Calculated properties

- alpha-aluminum(III) oxide, Si_{Al}, total spin moment of 1 μB in the -2 charge state and 0 μB in the -3 charge state: hybrid DFT (HSE06) transition level above valence band (-2/-3) 7.85 eV, transition level below conduction band (-2/-3) 0.27 eV
- cubic ordered Mg0.25Zn0.75Se (space group P-43m, #215), Si_{i}, atomically ordered alloy: r2SCAN with HSE06 band edges (remark: a lower state may be missing; the host's gap may be too narrow) transition level above valence band (+2/+1) 1.37 eV, transition level below conduction band (+2/+1) 1.27 eV, transition level above valence band (+1/0) 1.62 eV, transition level below conduction band (+1/0) 1.02 eV
- monoclinic hafnium(IV) oxide (space group P21/c, #14), B_{i}: hybrid DFT (HSE06) (remark: a lower state may be missing; the host's gap may be too narrow; this method missed its lab check) transition level above valence band (-1/-3) 4.94 eV, transition level below conduction band (-1/-3) 0.79 eV
- diamond (C), Mn on C's site, net spin 1 μB at charge 0 and 0 μB at charge -1: DFT (r2SCAN) (remark: this method missed its lab check) transition level above valence band (0/-1) 2.57 eV, transition level below conduction band (0/-1) 1.79 eV
- La_Mo point defect in suspended monolayer 2H-MoTe2: rev-vdW-DF2 (remark: such values missed their lab check) transition level above valence band (-1/-2) 1.10 eV, transition level below conduction band (-1/-2) 0.01 eV, transition level relative to the vacuum level (-1/-2) -3.98 eV
- rutile (titanium(IV) oxide), Mo_{i}: hybrid DFT (HSE06) (remark: a lower state may be missing; less sure for a partly filled d or f shell; a charge may not be stable; the host's gap is unsure; this method missed its lab check) transition level above valence band (+3/+2) 2.80 eV, transition level below conduction band (+3/+2) 0.62 eV, transition level above valence band (+2/+1) 2.98 eV, transition level below conduction band (+2/+1) 0.44 eV, transition level above valence band (+1/0) 3.07 eV, transition level below conduction band (+1/0) 0.35 eV
- orthorhombic ordered Mg0.5Zn0.5O (space group Pmc21, #26), Al_{Zn}, atomically ordered alloy: DD-RSH-CAM + a hydrogenic model with r2SCAN's band mass (remark: the host's gap may be too wide; this method missed its lab check) transition level above valence band (+1/0) 5.65 eV, transition level below conduction band (+1/0) 0.08 eV
- wurtzite ZnO (space group P63mc), Re on Zn's site, net spin 1 μB at charge +4 and 2 μB at charge +3: hybrid DFT (HSE06) (remark: an unsure charge correction) transition level above valence band (+4/+3) 0.09 eV, transition level below conduction band (+4/+3) 2.45 eV
- tetragonal strontium titanium trioxide, Ni_{Ti}, total spin moment of 0 μB in the 0 charge state and 1 μB in the -1 charge state: DD-r2SCAN (remark: one charge is never the lowest (negative U); depends on the cell's size; may include a distortion of the host itself) transition level above valence band (0/-1) 1.05 eV, transition level below conduction band (0/-1) 2.71 eV
- C-type scandium sesquioxide, Be_{Sc}, Wyckoff 24d, CN = 6 (O), d_avg = 2.12 Å: DD-RSH-CAM (remark: the host's gap may be too wide; this method missed its lab check) transition level above valence band (+3/+1) 1.80 eV, transition level below conduction band (+3/+1) 5.48 eV, transition level above valence band (+1/-1) 2.34 eV, transition level below conduction band (+1/-1) 4.93 eV
- orthorhombic diantimony triselenide, vanadium replacing Sb, Wyckoff position 4c, coordinated by 5 Se at an average distance of 2.84 Å: DD-RSH-CAM (remark: less sure for a partly filled d or f shell; this method missed its lab check) transition level above valence band (0/-1) 0.44 eV, transition level below conduction band (0/-1) 0.93 eV
- c-elemental silicon, Se_{Si}–Te_{Si} complex, total spin moment of 0 μB in the +2 charge state and 1 μB in the +1 charge state: DFT (r2SCAN) (remark: this method missed its lab check) transition level above valence band (+2/+1) 0.43 eV, transition level below conduction band (+2/+1) 0.35 eV
- beta-trisilicon tetranitride (space group P63/m, #176), B_{Si}–O_{N} complex, N site in a shell of 3 Si, mean radius 1.74 Å, charge states -1 and -2 with net moments of 1 μB and 0 μB respectively, the -1 state being metastable: HISS (remark: one charge is never the lowest (negative U); the pair isn't bound at some charges; this method missed its lab check) transition level above valence band (-1/-2) 4.73 eV, transition level below conduction band (-1/-2) 1.90 eV
- MgO (space group Fm-3m), B on Mg's site next to Na on Mg's site, in its lowest form at each charge: hybrid DFT (HSE06) (remark: not checked against measurements) transition level above valence band (+1/0) 0.31 eV, pressure coefficient of the transition level's height above the valence band (+1/0) -15 meV/GPa, pressure coefficient of the transition level's depth below the conduction band (+1/0) 80 meV/GPa
- alpha-quartz silicon(IV) oxide (space group P3221, #154), Hf_{Si}–O_{i} complex, minimum-energy configuration at every charge state: DD-r2SCAN (remark: not checked against measurements) transition level above valence band (-1/-2) 6.02 eV
- wurtzite cadmium(II) selenide (space group P63mc, #186), Pb_{Cd}: hybrid DFT (HSE06) (remark: spin-orbit coupling matters here, and is left out) transition level above valence band (+1/0) 0.67 eV, transition level below conduction band (+1/0) 0.91 eV
- MgAl2O4 spinel (space group Fd-3m), S on O's site: r2SCAN with HSE06 band edges (remark: an unsure finite-size correction; the host's gap may be too narrow) transition level above valence band (+4/+2) 1.18 eV, transition level below conduction band (+4/+2) 6.00 eV
- zircon-type hafnium(IV) silicate, Ti_{Hf}–Va_{O} complex, minimum-energy configuration at every charge state: DD-r2SCAN (remark: its two charges lie on unlike sites or axes; not checked against measurements) transition level above valence band (+2/+1) 3.47 eV, pressure coefficient of the transition level's height above the valence band (+2/+1) 19 meV/GPa, pressure coefficient of the transition level's depth below the conduction band (+2/+1) 5 meV/GPa
- Ge4Se3S (space group P-1), W on Ge's site, an ordered alloy, on the 2i site with 1 S + 2 Se neighbours at a mean 2.53 Å: r2SCAN+rVV10 with HSE06 band edges (remark: spin-orbit coupling matters here, and is left out; less sure for a partly filled d or f shell) transition level above valence band (-1/-2) 1.15 eV, transition level below conduction band (-1/-2) 0.31 eV
- manganese interstitial in amorphous Si3N4, averaged over cells with only the lowest-energy site of each counted: DFT (r2SCAN) (remark: not checked against measurements; a learned potential made the glass; the guest binds to a flaw of the glass in some cells; charge or spin leaves the guest in some cells; inside a band) transition level above valence band (+3/+2) -0.33 eV
- monoclinic tungstia (space group P21/c, #14), Fe_{i}: r2SCAN with HSE06 band edges (remark: a lower state may be missing; less sure for a partly filled d or f shell; a charge may not be stable; the host's gap is unsure) transition level above valence band (+4/+3) 0.84 eV, transition level below conduction band (+4/+3) 2.26 eV
- Ga adatom on free-standing monolayer 2H-WS2: dielectric-dependent range-separated hybrid r2SCAN (remark: a shallow level, mostly set by the cell's size; depends on the cell's size; such values missed their lab check) transition level above valence band (+1/0) 2.11 eV, transition level below conduction band (+1/0) 0.82 eV, transition level relative to the vacuum level (+1/0) -4.32 eV
- wurtzite aluminium nitride, Zr_{Al}–Zr_{Al} complex, minimum-energy configuration at every charge state: DD-r2SCAN (remark: the spin is unsure; its two charges lie on unlike sites or axes; not checked against measurements) transition level above valence band (+1/0) 4.57 eV, pressure coefficient of the transition level's height above the valence band (+1/0) -1 meV/GPa, pressure coefficient of the transition level's depth below the conduction band (+1/0) 45 meV/GPa
- beta-Ga2O3 (space group C2/m), Be on Ga's site next to Li on Ga's site, in its lowest form at each charge: DD-r2SCAN (remark: not checked against measurements) transition level above valence band (-1/-2) 2.25 eV, pressure coefficient of the transition level's height above the valence band (-1/-2) -17 meV/GPa, pressure coefficient of the transition level's depth below the conduction band (-1/-2) 62 meV/GPa